a-GeSe2, reaction Ge-Se + HCl → Ge-Cl + H-Se of one molecule with one Ge-Se bond, once the molecule has reacted with one 2.5 Å bond between the attacked Ge (bonded to 3 Se) and the leaving Se (bonded to 2 Ge, bond angle 93°), selected for its low transition state; r2SCAN+rVV10 (remark: a learned potential made the glass); q_Bader(attacked Ge) 0.81 e; AIM charge on the departing selenium atom -0.18 e; Bader charge on the Cl atom of the molecule -0.60 e; AIM charge on the hydrogen atom being transferred 0.02 e
a-GeO2, reaction Ge-O + HBr → Ge-Br + H-O of one molecule with one Ge-O bond, transition state of the reaction at one 1.74 Å bond chosen for a low-energy saddle point, where the Ge under attack has 4 O neighbours and the leaving O has 2 Ge, its other bond lying at 131° to this one; r2SCAN+rVV10 (remark: a learned potential made the glass; the attacked bond doesn't fully break; a higher saddle may lie on the way); q_Bader(attacked Ge) 2.49 e; AIM charge on the departing oxygen atom -1.26 e; Bader charge on the Br atom of the molecule -0.50 e; AIM charge on the hydrogen atom being transferred 0.49 e